Simulation summary

ScAl in Pm-3m, dissolved Ti, rich limits set by the pure elements or spontaneous vacancies, ignoring other compounds by r2SCAN (remark: this method missed its lab check; this route is in doubt) → equilibrium activation energy of diffusion by Sc vacancies, from its most stable site (Sc-rich) 4.18 eV, equilibrium activation energy of diffusion by Al vacancies, from its most stable site (Sc-rich) 3.47 eV, equilibrium activation energy of diffusion by Sc vacancies, from its most stable site (Al-rich) 1.88 eV, equilibrium activation energy of diffusion by Al vacancies, from its most stable site (Al-rich) 5.10 eV